DFT results

crystal; symmetry; case; functional; remark; calculated smallest direct gap [eV]
K2S3 (dipotassium trisulfide); Cmc2_1; -; HSE06; -; 2.557
KBr3 (potassium tribromide); R-3m; (11-20)-oriented surface, 10.6 Å thick; TASK; -; 2.712
Mg2S2SeZn (100); Cmc2_1; 17.9 Å thick; r2SCAN; -; 3.405
H3HgP; P2_1/m; -; rVV10; -; 2.328
C2SiTa (010); Cm; 6.5 Å thick; HSEsol; doubtful; 0.533
Ba2SrSeO6; Fm-3m; (110) surface, 5.9 Å film; HSE06; -; 2.862
Cu2MgSe4Sn (110); Pmn2_1; 10.6 Å thick; HSE06; -; 1.642
Mg2Zn3S4Te; R3m; -; r2SCAN; -; 0.716
PbO2; C2/m; (110) surface, 8.8 Å film; HISS; -; 2.036
CaNbO4 (110); P-1; 11.2 Å thick; TASK; -; 3.826
Mg2C3 (dimagnesium tricarbide); C2/m; (010)-oriented surface, 11.6 Å thick; HSE03; -; 2.413
AuCl4K5 (010); C2/m; 4.4 Å thick; HSE06; -; 4.042
As2BaCaCd (100); Cmc2_1; 8.8 Å thick; PBEsol; -; 0.750
ScSbO4; P21/c; (001) surface, 10.5 Å film; r2SCAN+D3(BJ); -; 2.740
HfPTe; Immm; (100) surface, 10.8 Å film; HSEsol; -; 0.417
Bi2CsF7 (100); Cmmm; 3.6 Å thick; r2SCAN; -; 4.464